amorphous SiO2 containing 1.4 free OH per nm², reaction Si(CF3COO)2* + CF3COOH(g) → Si(CF3COO)3* + H* (on O) at a top Si atom (originally bonded to 4 O), 1.45 nm^2 surface supercell
functional: rev-vdW-DF2//r2SCAN+rVV10
remark: not checked against measurements; a state may be metastable; another Si also takes a fifth neighbour, which the equation doesn't show; one patch of a glass that a learned potential made; the site is in a strained three-membered ring; the surface is metastable, as it has a lower form
reaction energy of the ligand's uptake: -0.29 eV

short-circuited metal-ferroelectric-metal capacitor with (001)-oriented Pca21 Hf0.5Zr0.5O2 and TaC(110) electrodes, thickness: 8 cation planes, alloy: ordered, electrodes: TaC (B1) strained to the film, model: abrupt single-domain, P reference: cubic fluorite
functional: LDA on r2SCAN+rVV10 geometries
remark: the same calculation in r2SCAN+rVV10 missed its lab check; includes any change in the interface's bonding
change in the electron barrier on polarization switching (pointing away from the electrode minus toward it): 1.13 eV

near-interface S vacancy complexed with 2 H atoms at a-Al2O3/monolayer MoS2, 1.5 Å inside the MoS2 monolayer, measured from interface 1
functional: HSE06+D3(BJ)
remark: one site in one model
net spin moment (charge state +1): 1 μB
largest Hirshfeld spin of one atom, on Mo (charge state +1): 0.73 μB

aluminum arsenide, S replacing As, ground-state structure at each charge state q
functional: DD-r2SCAN
remark: not checked against measurements
relaxation volume (charge +1, Fermi level at the valence band top): -5.6 Å³
relaxation volume (charge +1, Fermi level at the conduction band bottom): -8.5 Å³
slope of the formation energy with tensile biaxial strain in the (001) plane (charge +1, Fermi level at the valence band top): 29 meV/%
slope of the formation energy with tensile strain under uniaxial stress along [110] (charge +1, Fermi level at the valence band top): 14 meV/%

(CH3)3CNH2* → CH3C(CH2)(CH3)NH2* + H* on Ru(0001) with 1.3 1,5-cyclooctadiene molecules per nm² preadsorbed, 1.59 nm² cell, cod: 1,5-cyclooctadiene
functional: RPBE//rev-vdW-DF2
activation barrier from the adsorbed reactant: 0.90 eV

P4mm PbTiO3(001) slab between two RuO2-terminated SrRuO3(001) electrodes held at the same potential, 17 cation planes, PbO termination, cubic perovskite SrRuO3 electrodes adopting the film's in-plane lattice, abrupt single-domain model, Ca occupying all terminal cation sites at the top interface, polarization vector pointing into the top interface
functional: r2SCAN+rVV10
remark: not checked against measurements; sensitive to spin; a band edge is near the Fermi level in r2SCAN+rVV10, so carriers may spill into the film
electric displacement field in the film's middle: 60.7 μC/cm²

bare, unpassivated (100) TiN, surface Ti atom (bonded to 5 N, and to F of the adsorbate; 0.1 Å below the adsorbate-free surface's top heavy atom) beside intact adsorbed CH3F, coverage = 0.86/nm2
functional: PBEsol ΔSCF on r2SCAN+rVV10 geometries
remark: its lab check passed, but had no case like this
core-level Ti 2p3/2 binding-energy shift (relative to the substrate's own line): 0.11 eV

gallium antimonide (F-43m, No. 216), cadmium on the gallium sublattice at the Ga-core 90° Shockley partial dislocation, Burgers vector 1/6⟨112⟩, line along ⟨110⟩, glide plane (111), core structure: glide set, with the double-period reconstruction, one defect per 17.3 Å of line
functional: DFT (r2SCAN)
distance from Cd to its nearest atom (at the core, charge -1): 2.79 Å
Löwdin charge of Cd (at the core, charge -1): 1.18 e
distance of its best site from the core's centre (charge -1): 3.3 Å
excess Voronoi volume of its best site in the clean core (charge -1): 6.4 %